Compound; Symmetry; Method; Remark; Formation energy [eV atom⁻¹]
Ba2N2F; C2/c; r2SCAN+D3(BJ)+SOC; -; -1.76
Sr2InTaO6; Fm-3m; DFT-PBEsol; -; -2.72
Ru2C; Pnnm; DFT (LDA); -; 0.30
CaRhMnSi2; I-4m2; DFT-r2SCAN; -; -0.75
Cs2SrZn2SeS3; Cm; optB86b-vdW; doubtful: it includes the strain energy of another functional's geometry; -1.37
LaAlSe2; P2_1/m; vdW-DF-C09; doubtful: it includes the strain energy of another functional's geometry; -1.42
B8 beryllium telluride; -; OFR2; -; 0.05
Zr2CuSn; P4/mmm; DFT (LDA); -; -0.35
Ti2CoPtNi2Zn2; C222; optPBE-vdW; -; -0.49
CsRbK2I4; P2/m; SevenNet-l3i5 (machine-learned potential); -; -1.62
Cu4Hg2SiGeS8; Pm; r2SCAN+rVV10; -; -0.49
CsRbSn2O3; C2; DFT-r2SCAN; -; -1.57
MgRuO4; P2/c; DFT-HSE06; -; -1.26
Mo2Zn; P-3m1; vdW-DF2; -; 0.10
Ti2GaGe3; Amm2; AM05; -; -0.55
Mg3Cd3HfO8; C2/m; MACE-MPA-0 (machine-learned potential); -; -2.19
MgZn3Si2O8; Cm; DFT-HSE06; -; -2.11
KNaCd2BiAs; Imm2; DFT-PBEsol; -; -0.31
HgCd2S2Te; P3m1; SG4; -; -0.34
Ga3Al3B2As8; R3m; DFT-r2SCAN; -; -0.28
Hf3NbC2Si2; P3m1; DFT-PBEsol; -; -0.80
AgCuF6; P312; DFT-r2SCAN; -; -1.40
PbSiCSn; P3m1; DFT-r2SCAN; -; 0.65
Mg4RhAg; P4/mmm; DFT-HSE06; -; -0.34